Calculated properties

## trigonal La5YO9 (lanthanum yttrium oxide) [P3m1], [0001]–[1-100] shear strain: +6.75%
r2SCAN results
remark: doubtful
harmonic mean of the directional hole effective masses: 3.630 m0

## orthorhombic AlB4N5 [Fmm2]
PBE+D3(BJ) results
harmonic mean of the directional hole effective masses: 1.278 m0

## zinc-blende AlAs [F-43m], +1% biaxial strain in the (001) plane
PBEsol results
harmonic mean of the directional hole effective masses: 0.209 m0
E(ε) − E(0): 1.499 meV atom⁻¹
average in-plane normal stress (+ tensile, − compressive): 1.013 GPa

## hexagonal Cs3ClBr2 [P-6m2]
LDA results
remark: doubtful
harmonic mean of the directional hole effective masses: 2.277 m0

## orthorhombic SnSi2Ge3 [C222]
PBEsol results
remark: doubtful: the gap is so narrow that the bands may be inverted
harmonic mean of the directional hole effective masses: 0.075 m0

## orthorhombic ordered In0.4Ga0.2Al0.4Sb [Imm2]
LDA results
harmonic mean of the directional hole effective masses: 0.074 m0

## In2TeSe [R3m], -1.5% biaxial strain in the (0001) plane
PBE+D3(BJ) results
remark: doubtful: the gap is so narrow that the bands may be inverted
harmonic mean of the directional hole effective masses: 0.096 m0

## tetragonal Cd3F2Br4 [I4/mmm]
r2SCAN results
remark: doubtful
harmonic mean of the directional hole effective masses: 1.391 m0